SiO2(101) (α-cristobalite, 4.9 single silanols/nm²), band of the bend of OH bonded to Si (the lower in wavenumber of 2 such; one mode per cell) at the reacting site after the step O-SiMe3* + SiH(NMe2)3 → O-SiH(NMe2)2* + SiMe3(NMe2) (earlier: SiMe3(NMe2) binds at O-H and loses NMe2 as HNMe2), cell covering 1.6 square nanometres by PBEsol (remark: not checked against measurements; the product may have lower forms) => infrared intensity per cell for polarization perpendicular to the surface 2.8 km/mol